{"compound": "Si(100)-2×1 surface with one OH and one H per dimer and all OH groups aligned on one side of the row", "system": "reaction O-H* + O-SiH3* → (O)2SiH2* + H2 (later ligand exchange; following O-H* + SiH3(NiPr2) → O-SiH3* + HNiPr2; the grafted Si is bonded to one O of the surface), 1.18 nm² surface cell", "method": "transition-state theory on r2SCAN+rVV10", "remark": "this method missed its lab check on barriers; may be largely strain", "log10 of the barrier-crossing rate constant (k in s⁻¹) at 100 °C": -9.0, "log10 of the barrier-crossing rate constant (k in s⁻¹) at 200 °C": -4.8, "log10 of the barrier-crossing rate constant (k in s⁻¹) at 300 °C": -2.0, "log10 of the barrier-crossing rate constant (k in s⁻¹) at 400 °C": -0.1}
{"compound": "fluorinated bixbyite In2O3(111), with 3.4 F per nm²", "system": "ligand transfer F* + SOCl2 → Cl* + SOFCl, which hands Cl to a top In atom (originally bonded to 3 O and 3 F), 1.78 nm² cell", "method": "transition-state theory on HSE06-D3(BJ)//r2SCAN+rVV10", "remark": "r2SCAN+rVV10 missed its lab check on barriers; a higher saddle may lie on the way; the barrier may be largely the molecule's release from another site; the products lie above the transition state; the reagent may bind far more strongly at the surface's O", "log10 of the surface reaction rate constant in s⁻¹ at 150 °C, from the adsorbed state": -3.7, "log10 of the surface reaction rate constant in s⁻¹ at 250 °C, from the adsorbed state": -0.6, "log10 of the surface reaction rate constant in s⁻¹ at 350 °C, from the adsorbed state": 1.5}